* Fe4Nb2O9 (space group Cc): r2SCAN+U magnetization M 0.0 μ_B/atom
* SnVS₃ (space group Pnma, No. 62): r2SCAN+rVV10 plasma energy 1.60 eV, RMS Fermi velocity 2.22 ×10⁵ m/s, ρλ 48.3 ×10⁻¹⁶ Ω m², smallest intraband plasma frequency 1.28 eV, maximum Drude plasma frequency 2.09 eV, electrical resistivity times electron mean free path (ρ·λ) for transport along the best axis 30.9 ×10⁻¹⁶ Ω m²
* Na₃La₂NpS₆ (space group C2/m, No. 12): r2SCAN+rVV10 maximum spin moment within an atomic sphere 3.62 μ_B
* Fe2Ni5 (space group C2/c): DFT-r2SCAN site-projected magnetic moment of Fe 3.08 μ_B
* ScZrPt₂ (space group Amm2, No. 38): DFT-r2SCAN ⟨V_Bader⟩(Sc) 10.5 Å^3, ⟨V_Bader⟩(Zr) 13.6 Å^3, ⟨V_Bader⟩(Pt) 25.7 Å^3
* C₄H₄N₆S₄Zn (space group P2₁2₁2₁, No. 19): r2SCAN+rVV10 11 component of the elastic stiffness tensor in Voigt notation 27.9 GPa, 12 component of the elastic stiffness tensor in Voigt notation 10.9 GPa, 13 component of the elastic stiffness tensor in Voigt notation 13.3 GPa, 22 component of the elastic stiffness tensor in Voigt notation 28.8 GPa, 23 component of the elastic stiffness tensor in Voigt notation 11.2 GPa, 33 component of the elastic stiffness tensor in Voigt notation 34.4 GPa
* SrMgGe3 (space group Cmcm): DFT-r2SCAN perceptual lightness L* 70, CIELAB a* (+ red, − green) 0.00, yellowness (b*) -7, CIELAB chroma 7
* NiPd₅Se₈ (space group F4̄3m, No. 216): DFT-r2SCAN mean net atomic charge of Ni from Bader analysis 0.40 e, mean net atomic charge of Pd from Bader analysis 0.27 e, mean net atomic charge of Se from Bader analysis -0.22 e
* USc₂NbC₄ (space group P2/m, No. 10): DFT-r2SCAN reflectance (λ = 450 nm) 44 %, reflectance (λ = 550 nm) 47 %, reflectance (λ = 633 nm) 44 %, reflectance (λ = 650 nm) 44 %
* Cs3AuHCl (space group P21/m): r2SCAN+rVV10 mean net atomic charge of Cs from Bader analysis 0.80 e, mean net atomic charge of Au from Bader analysis -0.79 e, mean net atomic charge of H from Bader analysis -0.75 e, mean net atomic charge of Cl from Bader analysis -0.85 e
* Mg₇In₅ (space group C2/m, No. 12): DFT-r2SCAN minimum Mg–In interatomic distance 3.02 angstrom, nearest-neighbour spacing d(Mg–Mg) 3.11 angstrom
* Ni₂MnGeO₆ (space group R3, No. 146): r2SCAN+U shifted to the HSE06 gap n(0) 2.41, optical permittivity ε_opt 5.82, 589 nm refractive index 2.62, optical birefringence (λ → ∞) 0.012, refractive-index anisotropy at 589 nm 0.034, direct optical absorption onset E_onset at 1 μm⁻¹ 2.80 eV